Computed values

According to LDA, monoclinic niobium tungsten sulfide (NbWS<sub>4</sub>) in No. 8 (remark: doubtful: it includes the strain energy of another functional's geometry) has a formation enthalpy of -1.14 eV atom⁻¹.
At the PBEsol level, the (11-20) surface of hexagonal tungsten dinitride in No. 194 (7.3 Å thick layer) shows a workfunction of 3.96 eV.
At the PBEsol level, the (11-20) surface of FeNiCu in P3m1 (3.7 Å film) shows a surface energy γ of 2.38 J/m2.
At the PBEsol level, hexagonal tantalum niobium carbide (TaNbC<sub>2</sub>) in No. 187 shows a cell volume per atom of 11.3 Å3/atom.
According to PBEsol, the (100) surface of CdHgTe2 in Pmn21 (9.2 Å film) has a computed bandgap energy of 1.18 eV.
According to PW91, tetragonal perovskite strontium stannate has an electron band mass of 0.28 m_e.
At the rSCAN level, rhombohedral Si<sub>2</sub>CGe in No. 160 shows an electronic DOS in a window of about ±0.4 eV centered on the Fermi energy of 0.204 states/eV per atom.
According to LDA, the (100) surface of tetragonal indium gallium arsenide (In<sub>2</sub>GaAs<sub>3</sub>) in No. 119 (8.4 Å thick layer) (remark: doubtful: it includes the strain energy of another functional's geometry) has a surface energy γ of 0.67 J/m2.
At the PET-MAD-S 1.6 (machine-learned potential) level, monoclinic TiGeSi in No. 15 shows a formation enthalpy of -0.44 eV atom⁻¹.
At the r2SCAN level, a neutral vacant K site (Vac<sub>K</sub>) in orthorhombic KYOS in No. 25 (32 atoms per supercell) shows a net spin magnetization integrated over the cell of 1 μB and a max. atomic spin moment m<sub>s</sub> of 0.339 μB.
At the PBE level, Ag3Cu2In in P-6m2 shows an electronic DOS in a window of about ±0.4 eV centered on the Fermi energy of 0.292 states/eV per atom.
According to PBEsol, the (11-20) surface of rhombohedral sodium ytterbium sulfide (NaYbS<sub>2</sub>) in No. 166 (3.9 Å thick layer) has a surface energy γ of 0.73 J/m2.
According to r2SCAN, FePt2Ag in C2/m has a magnetization M of 1.05 Bohr magnetons per atom.
At the PBEsol level, the (001) surface of monoclinic hafnium vanadium oxide (HfVO<sub>4</sub>) in No. 4 (5.0 Å thick layer) shows a magnetization M of 0.17 Bohr magnetons per atom.
According to MACE-MPA-0 (machine-learned potential), the (111) surface of cubic intermetallic La<sub>3</sub>Mg in No. 221 (5.8 Å thick layer) has a surface energy γ of 0.58 J/m2.
At the r2SCAN level, orthorhombic intermetallic LaNi<sub>4</sub>Pt in No. 65 (remark: doubtful: it includes the strain energy of another functional's geometry) shows a ΔE<sub>mix</sub> vs. P6/mmm LaNi<sub>5</sub> and P6/mmm LaPt<sub>5</sub> of -93.49 meV/atom.
At the r²SCAN+D3(BJ) level, Bi substituting for Hf in Sr2HfTiO6 in I4/m (1 in 4) (remark: doubtful) shows a net spin magnetization integrated over the cell of 0.111 μB and a max. atomic spin moment m<sub>s</sub> of 0.015 μB.
According to PW91, the (010) surface of Nb2AsP in Imm2 (5.1 Å film) has a workfunction of 4.51 eV.
At the rev-vdW-DF2 level, the (11-20) surface of rhombohedral WSiC<sub>2</sub> in No. 160 (6.2 Å thick layer) (remark: doubtful: it includes the strain energy of another functional's geometry) shows a surface energy γ of 2.32 J/m2.
At the PBEsol level, the (11-20) surface of rhombohedral TiNbCN in No. 160 (6.1 Å thick layer) shows a workfunction of 3.82 eV.
At the MACE-MPA-0 (machine-learned potential) level, the (11-20) surface of trigonal europium zinc phosphide (EuZn<sub>2</sub>P<sub>2</sub>) in No. 164 (4.0 Å thick layer) shows a surface energy γ of 0.76 J/m2.
According to PBEsol, the (100) surface of monoclinic WGeSn in No. 12 (13.0 Å thick layer) has a workfunction of 4.42 eV.
At the HSE06@PBE level, the (001) surface of Ba2SnO4 in I4/mmm (6.7 Å film) shows a computed smallest direct gap of 3.695 eV.
According to PBE+D3, a sheet of As in Cmce (3 layers) has a computed bandgap energy of 0.19 eV. As measured, bulk As (orthorhombic, Cmce) has a band gap of 0.3 eV (approximate, electrical gap, conductivity vs temperature).